{"formula": "La₃OPSb", "sg": "P2₁/m", "xc": "r2SCAN+rVV10", "interband ε2 (3 eV)": 6.8, "interband ε2 (5 eV)": 6.3}
{"formula": "MoW₇", "sg": "Im3̄m", "xc": "r2SCAN", "formation energy [eV/atom]": 0.01}
{"formula": "Ca₂InPd₄Si₃", "sg": "P4̄m2", "xc": "r2SCAN", "electrons per atom (filled shells, Pd 4d)": 9.3, "band centre from the Fermi level (filled shells, Pd 4d) [eV]": -3.83, "electrons per atom (filled shells, In 5s)": 1.2, "band centre from the Fermi level (filled shells, In 5s) [eV]": -6.01, "electrons per atom (filled shells, In 5p)": 2.3, "band centre from the Fermi level (filled shells, In 5p) [eV]": -3.38}
{"formula": "Hf₄O", "sg": "R3̄", "xc": "r2SCAN", "calculated band gap [eV]": 0.00}
{"formula": "Li₃Pm₂S₆Y", "sg": "C2/m", "xc": "r2SCAN", "electron mass (along b) [m_e]": 0.46, "electron mass (along a) [m_e]": 0.46, "electron mass (normal to the ab plane) [m_e]": 0.54}
{"formula": "LaO₃Y", "sg": "Ibca", "xc": "r2SCAN shifted to the HSE06 gap", "onset of direct absorption at 1 per μm [eV]": 5.41, "calculated onset above band gap [eV]": 0.19, "onset of direct absorption at 10 per μm [eV]": 5.96, "direct absorption at 589 nm [per μm]": 0.00, "efficiency of an ideal solar cell 0.5 μm thick by direct absorption [%]": 0.0}
{"formula": "GaMg₂Pt₉", "sg": "P4/mmm", "xc": "r2SCAN", "resistivity times mean free path along worst axis [×10⁻¹⁶ Ω m²]": 12.0}
{"formula": "MoO₆TaV", "sg": "P3̄1c", "xc": "r2SCAN+U", "plasma frequency [eV]": 0.25, "rms Fermi velocity [×10⁵ m/s]": 1.15, "lowest plasma frequency [eV]": 0.24, "highest plasma frequency [eV]": 0.27, "resistivity times mean free path along best axis [×10⁻¹⁶ Ω m²]": 961, "spin polarisation of current [%]": 100}